## lithium magnesium phosphide LiMgP (R-3m, No. 166)
r²SCAN results
density: 1.906 g/cm³
mean distance to the nearest neighbour: 2.564 Å
lattice constant a: 4.249 Å
lattice constant c: 20.80 Å
mean distance from the Mg site to its 4 nearest neighbours: 2.583 Å

## intermetallic Ni4InAl3 (P4/mmm, No. 123)
r²SCAN results
density: 7.102 g/cm³
mean distance to the nearest neighbour: 2.496 Å
lattice constant a: 2.925 Å
lattice constant c: 11.77 Å
mean distance from the In site to its 8 nearest neighbours: 2.732 Å

## Sn4SSe2Te (Cmmm)
r²SCAN results
density: 5.950 g/cm³
mean distance to the nearest neighbour: 2.972 Å
lattice constant a: 8.535 Å
lattice constant b: 12.09 Å
lattice constant c: 4.286 Å
mean distance from the Sn site to its 6 nearest neighbours: 3.026 Å

## yttrium scandium platinum silicide Y3Sc3PtSi2 (P-62m, No. 189)
PBEsol results
density: 5.485 g/cm³
mean distance to the nearest neighbour: 2.878 Å
lattice constant a: 7.392 Å
lattice constant c: 4.176 Å
mean distance from the Pt site to its 9 nearest neighbours: 2.863 Å

## LuScSi2O7 (C2, No. 5)
r²SCAN results
density: 4.894 g/cm³
mean distance to the nearest neighbour: 1.721 Å
lattice constant a: 6.642 Å
lattice constant b: 8.640 Å
lattice constant c: 4.694 Å
β of the conventional cell: 102.1 °

## platinum aluminum germanide Pt6AlGe (I-42m, No. 121)
PBEsol results
density: 17.82 g/cm³
mean distance to the nearest neighbour: 2.567 Å
lattice constant a: 5.476 Å
lattice constant c: 7.894 Å
mean distance from the Al site to its 12 nearest neighbours: 2.765 Å

## strontium mercury iodide Sr2HgI4 (R-3m, No. 166)
r2SCAN+rVV10 results
density: 4.653 g/cm³
mean distance to the nearest neighbour: 3.373 Å
lattice constant a: 4.718 Å
lattice constant c: 49.06 Å
mean distance from the Sr site to its 6 nearest neighbours: 3.278 Å

## intermetallic ZrPdGa (P-6m2, No. 187)
r²SCAN results
density: 8.583 g/cm³
mean distance to the nearest neighbour: 2.696 Å
lattice constant a: 4.427 Å
lattice constant c: 3.048 Å
mean distance from the Zr site to its 14 nearest neighbours: 2.986 Å

## RuNbCN (Amm2)
r²SCAN results
density: 8.663 g/cm³
mean distance to the nearest neighbour: 2.102 Å
lattice constant a: 2.961 Å
lattice constant b: 5.635 Å
lattice constant c: 10.11 Å
mean distance from the Nb site to its 6 nearest neighbours: 2.214 Å

## lithium iron iodide LiFeI4 (I-4, No. 82)
r²SCAN results
remark: not the ground state
density: 3.906 g/cm³
mean distance to the nearest neighbour: 2.596 Å
lattice constant a: 6.422 Å
lattice constant c: 11.76 Å
mean distance from the I site to its 2 nearest neighbours: 2.672 Å

## Te5Se3O18 (R3, No. 146)
r2SCAN+D3(BJ) results
density: 5.503 g/cm³
mean distance to the nearest neighbour: 1.839 Å
lattice constant a: 9.198 Å
lattice constant c: 14.37 Å
mean distance from Te to its 4 nearest neighbours: 1.967 Å
mean distance from Se to its 4 nearest neighbours: 1.859 Å

## RbH (R3m)
r²SCAN results
density: 2.680 g/cm³
mean distance to the nearest neighbour: 2.985 Å
lattice constant a: 4.133 Å
lattice constant c: 21.73 Å
mean distance from the Rb site to its 6 nearest neighbours: 2.996 Å
measured: RbH (rock-salt, Fm-3m): density = 2.59 g/cm³

## BaSr2W2O9 (R3m)
r²SCAN results
density: 7.323 g/cm³
mean distance to the nearest neighbour: 2.062 Å
lattice constant a: 5.616 Å
lattice constant c: 20.53 Å
mean distance from Ba to its 12 nearest neighbours: 2.848 Å
mean distance from Sr to its 12 nearest neighbours: 2.804 Å

## CaZn3SSe3 (P3m1, No. 156)
r²SCAN results
density: 4.279 g/cm³
mean distance to the nearest neighbour: 2.454 Å
lattice constant a: 4.053 Å
lattice constant c: 13.78 Å
mean distance from the Ca site to its 4 nearest neighbours: 2.751 Å

## RbKCaPbO4 (P2/m, No. 10)
r²SCAN results
density: 5.508 g/cm³
mean distance to the nearest neighbour: 2.379 Å
lattice constant a: 5.940 Å
lattice constant b: 3.482 Å
lattice constant c: 6.697 Å
β of the conventional cell: 108.4 °

## Cd3ZnTe2S2 (Pmm2, No. 25)
HSE06 results
density: 5.252 g/cm³
mean distance to the nearest neighbour: 2.553 Å
lattice constant a: 4.342 Å
lattice constant b: 8.608 Å
lattice constant c: 6.107 Å
mean distance from S to its 4 nearest neighbours: 2.546 Å

## LaPtGe2As (I4mm, No. 107)
r²SCAN results
density: 8.963 g/cm³
mean distance to the nearest neighbour: 2.668 Å
lattice constant a: 4.629 Å
lattice constant c: 9.582 Å
mean distance from the As site to its 5 nearest neighbours: 2.624 Å

## Li4HgN2 (R-3m)
r²SCAN results
density: 5.545 g/cm³
mean distance to the nearest neighbour: 2.041 Å
lattice constant a: 3.594 Å
lattice constant c: 20.59 Å
mean distance from the Hg site to its 2 nearest neighbours: 2.093 Å

## rubidium magnesium indium bromide RbMgInBr6 (P312, No. 149)
r²SCAN results
density: 3.631 g/cm³
mean distance to the nearest neighbour: 2.769 Å
lattice constant a: 6.933 Å
lattice constant c: 7.734 Å
mean distance from the Mg site to its 6 nearest neighbours: 2.683 Å

## Ga3B2Sb5 (R3m, No. 160)
r²SCAN results
density: 5.715 g/cm³
mean distance to the nearest neighbour: 2.442 Å
lattice constant a: 4.088 Å
lattice constant c: 50.57 Å
mean distance from the Sb site to its first shell of neighbours: 2.506 Å

## LiAuTe (P63mc)
PBEsol results
density: 8.472 g/cm³
mean distance to the nearest neighbour: 2.752 Å
lattice constant a: 4.495 Å
lattice constant c: 7.426 Å
mean distance from the Li site to its 12 nearest neighbours: 3.221 Å

## Al7P2Bi3Sb2 (R3m, No. 160)
r²SCAN results
density: 4.782 g/cm³
mean distance to the nearest neighbour: 2.566 Å
lattice constant a: 4.279 Å
lattice constant c: 73.68 Å
mean distance from the Bi site to its 4 nearest neighbours: 2.693 Å

## BiInS3 (R-3)
r²SCAN results
density: 5.602 g/cm³
mean distance to the nearest neighbour: 2.627 Å
lattice constant a: 6.810 Å
lattice constant c: 18.59 Å
mean distance from S to its 4 nearest neighbours: 2.736 Å

## Mn5Al3 (Im-3m)
r²SCAN results
density: 5.212 g/cm³
mean distance to the nearest neighbour: 2.640 Å
lattice constant a: 6.097 Å
mean distance from the Mn site to its 8 nearest neighbours: 2.640 Å